Computed values

cubic C4Hf3Zr [#221] by hybrid DFT (HSE06) (remark: doubtful: the k-mesh, or the interpolation on it, may be too coarse) -> DOS within ~0.4 eV of E_F 0.085 states/eV per atom
trigonal NbS [#156] by DFT (LDA) -> DOS within ~0.4 eV of E_F 0.596 states/eV per atom
triclinic Mo3NbSe6Te2 [#1], As atom occupying a Te lattice site (next to 1 Mo and 2 Nb), 1 of 4 replaced by HSE12s (remark: doubtful: the average over energy may be far from the value at the Fermi level itself, and can even change the other way) -> DOS within ~0.4 eV of E_F 0.204 states/eV per atom
cubic AuCTi3 [#221] by SOGGA -> DOS within ~0.4 eV of E_F 0.690 states/eV per atom
hexagonal B4FeNb [#191], Ru atom occupying a Fe lattice site, 1 of 4 replaced by v2-sregTM -> DOS within ~0.4 eV of E_F 0.347 states/eV per atom
Y3Ir2In4 [P-6] by hybrid DFT (HSE06) -> DOS within ~0.4 eV of E_F 0.456 states/eV per atom
Ba5TaN4F2 [Amm2], neutral Ba vacancy (4-fold site), 36-atom cell by DFT-PBEsol -> DOS within ~0.4 eV of E_F 0.142 states/eV per atom
orthorhombic Al3W [#69] by DFT (LDA) -> DOS within ~0.4 eV of E_F 0.647 states/eV per atom
Pt10CdSbSi2 [I4/mmm] by DFT-PBEsol -> DOS within ~0.4 eV of E_F 0.319 states/eV per atom, shear modulus (VRH average) 75.61 GPa, isotropic Young's modulus in the Voigt–Reuss–Hill (VRH) scheme 204.1 GPa, ω_max(Γ) of the simulation cell 380.3 cm-1, mixing energy relative to Pt5CdSi and Pt5SbSi in the P4/mmm structure -43.00 meV atom⁻¹, Poisson's ratio from the Hill-averaged bulk and shear moduli 0.349
trigonal Pt2Si [#157], Pb atom occupying a Pt lattice site (11-fold site), 1 of 18 replaced by DFT (r2SCAN) -> DOS within ~0.4 eV of E_F 0.208 states/eV per atom
hexagonal C2SiTi2W [#194] by AM05 -> DOS within ~0.4 eV of E_F 0.472 states/eV per atom
VPt2Pd [P4/mmm] by DFT (LDA) -> DOS within ~0.4 eV of E_F 1.038 states/eV per atom, spin polarisation near the Fermi level 68.82 %, maximum spin magnetic moment on a single atom 1.393 μ_B